At the r2SCAN+rVV10 level, the reaction [C4H9O3P]H* + MoO2Cl2 → [C4H9O3P]MoOCl2(OH)* at a full inhibitor layer of butylphosphonic acid (bound by BuPO3H2 → PC4H10O3* + ½ H2; 5.4 per nm²) on clean (0001) facet of Co (1.47 nm² cell) (remark: an unconfirmed saddle) shows a Bader charge of the reacting H atom at the transition state of 0.63 e and a Bader charge of the reacting Mo atom at the transition state of 2.27 e. According to r2SCAN+rVV10, the reaction O-H* + ZnEt2 → O-ZnEt* + C2H6 (ZnEt2 = diethylzinc) at a full inhibitor layer of aniline (bound by aniline + OH* → C6H6N* + H2O; 4.5 per nm²), less one molecule per cell, on non-crystalline Al2O3 with 7.2 surface OH groups per square nanometer (1.11 nm² cell) (remark: one patch of a glass that a learned potential made; the slab has a lower form) has a Bader charge of the reacting H atom at the transition state of 0.41 e, a Bader charge of the reacting Zn atom at the transition state of 0.97 e and a Bader charge of the reacting C atom at the transition state of -0.39 e. At the r2SCAN+rVV10 level, the reaction O-H* + HfCp(NMe2)3 → O-Hf(C5H5)(NMe2)2* + HNMe2 (HfCp(NMe2)3 = (cyclopentadienyl)tris(dimethylamido)hafnium) on hydroxylated wurtzite ZnO(0001) (5.6 bridging OH/nm²) (1.08 nm² cell) (remark: other bonds change too; the polar slab has an unscreened field) shows a Bader charge of the reacting H atom at the transition state of 0.55 e, a Bader charge of the reacting Hf atom at the transition state of 2.51 e and a Bader charge of the reacting N atom at the transition state of -1.22 e. At the r2SCAN+rVV10 level, the reaction N-H* + Y(MeCp)3 → N-Y(MeCp)2* + MeCpH (Y(MeCp)3 = tris(methylcyclopentadienyl)yttrium) on a-Si3N4 slab terminated by NH2 (4.3 nm⁻²) and NH (4.3 nm⁻²) (1.16 nm² cell) (remark: one patch of a glass that a learned potential made; the reference surface relaxed to a lower form; the slab has a lower form) shows a Bader charge of the reacting H atom at the transition state of 0.28 e and a Bader charge of the reacting Y atom at the transition state of 2.00 e. According to r2SCAN+rVV10, the reaction C3H9OSi* + H* → C3H10OSi at a full inhibitor layer of (dimethylamino)trimethylsilane (bound by SiMe3(NMe2) + H* → SiC3H9* + C2H7N; 2.8 per nm²) on Co native oxide surface model: wurtzite CoO(0001), 5.7 OH/nm², all bridging (1.40 nm² cell) (remark: the saddle may be that of another motion) has a Bader charge of the reacting H atom at the transition state of 0.59 e. At the r2SCAN+rVV10 level, the reaction O-H* + HfCl4 → O-HfCl3* + HCl at a full inhibitor layer of bis(dimethylamino)dimethylsilane (bound by SiMe2(NMe2)2 + H* → SiC4H12N* + C2H7N; 2.0 per nm²), less one molecule per cell, on amorphous MoO3 with 4.1 OH per nm² (a model of molybdenum's native oxide) (1.46 nm² cell) (remark: an unconfirmed saddle; one patch of a glass that a learned potential made) shows a Bader charge of the reacting H atom at the transition state of 0.50 e, a Bader charge of the reacting Hf atom at the transition state of 2.52 e and a Bader charge of the reacting Cl atom at the transition state of -0.54 e. According to r2SCAN+rVV10, the reaction O-H* + HfCp(OMe)3 → O-Hf(C5H5)(OMe)2* + MeOH (HfCp(OMe)3 = (cyclopentadienyl)trimethoxohafnium) at a full inhibitor layer of (dimethylamino)trimethylsilane (bound by SiMe3(NMe2) + H* → SiC3H9* + C2H7N; 2.5 per nm²), less one molecule per cell, on non-crystalline HfO2 with 6.7 surface OH groups per square nanometer (1.19 nm² cell) (remark: one patch of a glass that a learned potential made) has a Bader charge of the reacting H atom at the transition state of 0.63 e and a Bader charge of the reacting Hf atom at the transition state of 2.54 e. At the r2SCAN+rVV10 level, the reaction O-H* + Ru(EtCp)2 → O-Ru(EtCp)* + EtCpH (Ru(EtCp)2 = bis(ethylcyclopentadienyl)ruthenium) at a full inhibitor layer of bis(dimethylamino)dimethylsilane (bound by SiMe2(NMe2)2 + H* → SiC4H12N* + C2H7N; 1.9 per nm²), less one molecule per cell, on amorphous RuO2 film on Ru(0001) bearing 3.8 OH/nm² (model of the native oxide on Ru) (1.57 nm² cell) (remark: one patch of a glass that a learned potential made) shows a Bader charge of the reacting H atom at the transition state of 0.42 e, a Bader charge of the reacting Ru atom at the transition state of 0.91 e and a Bader charge of the reacting C atom at the transition state of -0.21 e. According to r2SCAN+rVV10, the reaction O-H* + Mn(EtCp)2 → O-Mn(EtCp)* + EtCpH (Mn(EtCp)2 = bis(ethylcyclopentadienyl)manganese) on non-crystalline SiO2 with 4.1 surface OH groups per square nanometer (1.45 nm² cell) (remark: one patch of a glass that a learned potential made; the slab has a lower form) has a Bader charge of the reacting H atom at the transition state of 0.47 e and a Bader charge of the reacting Mn atom at the transition state of 1.33 e.